LDA run on In2GaAlAs2P2 (space group #25), 1/1 superlattice finished: mean distance from P to its 4 nearest neighbours = 2.452 Å